Simulation summary

formula	space group	system	theory	result
TiS2I2	C2/m, no. 12	atomically thin sheet, 3 monolayers	TASK	calculated smallest direct gap 1.325 eV
Pb3SnSe4	-	(110)-oriented slab, approximately 12 Å thick, {100} in cubic notation, with cadmium replacing the outermost tin	HISS	calculated smallest direct gap 1.224 eV
Cu2SnS3	Imm2	(010) surface, 5.7 Å film	r²SCAN	calculated smallest direct gap 0.712 eV
BaAg2GeS4(010)	I222, no. 23	10.3 Å slab	rSCAN	calculated smallest direct gap 1.598 eV
HgGaSbTe(11-20)	R3m, no. 160	4.4 Å slab	r2SCAN+D3(BJ)	calculated smallest direct gap 1.735 eV
N2S3Cl2	P21	sheet, 3 layers	HSE03	calculated smallest direct gap 2.350 eV
ordered InTe0.25Se0.375S0.375	Cm, no. 8	atomically thin sheet, 1L	HSE06+D3(BJ)	calculated smallest direct gap 1.976 eV; hole mass (harmonic mean over directions) 0.268 m_e
ordered Cd0.4Zn0.6Se0.4Te0.6(010)	Cm, no. 8	6.4 Å slab	N12-SX	calculated smallest direct gap 2.496 eV
SrMgSi	Pnma	(100) surface, 7.7 Å film	HSE06	calculated smallest direct gap 0.417 eV
GaAlAsSb	Pmc21	(110) surface, 14.4 Å film	r²SCAN	calculated smallest direct gap 1.185 eV
half-Heusler TaCoSn(110)	-	8.3 Å slab	HSE06	calculated smallest direct gap 0.379 eV
ordered Mg0.2Cd0.2Zn0.6Te	Imm2, no. 44	-	MS2	calculated smallest direct gap 1.495 eV
IrAsTe	P21/c	(001) surface, 12.4 Å film	SCAN+rVV10	calculated smallest direct gap 0.343 eV
CsAuF6	R-3	(11-20) surface, 8.0 Å film	HISS	calculated smallest direct gap 5.623 eV
Ag2GeTe3(010)	Cmc2_1, no. 36	3.8 Å slab	r2SCAN+D3(BJ)-ATM	calculated smallest direct gap 1.407 eV
potassium dithiomolybdate	C2/c, no. 15	-	HSE06	calculated smallest direct gap 3.260 eV